Computed values

r2SCAN meta-GGA run on TiPd2Au (P4/mmm) finished: DOS at E_F = 0.52 per eV per atom
r2SCAN meta-GGA run on HfZrN2 (R-3m) finished: abs(C_Q) for Zr = 4.42 MHz, frequency of the uppermost Zr NQR line = 1.32 MHz, EFG tensor eigenvalue V_zz for N = 0.01 ×10²¹ V/m²